Computed values

Compound; System; Method; Result
gaseous MgI2; -; PBE0-D3(BJ); "Mg-I bond length (central atom to ligand) 2.528 Å; intrinsic atomic orbital charge on the central Mg 1.43 e; QTAIM charge on the central Mg 1.60 e"
gaseous MgI(OH)⁺; doublet, cation of: hydroxoiodomagnesium; ωB97X-D3(BJ); "r(Mg-I) 2.726 Å; r(Mg-O) 1.718 Å; I–Mg–O angle 179 °"